First-principles data

Task: estimate the rev-vdW-DF2 result for CdGeO2 (space group P4mm) (1 GPa) (remark: doubtful: it relaxed to a cell whose proportions differ from the given one's by over 8%).
Answer: CBM effective mass 0.53 m0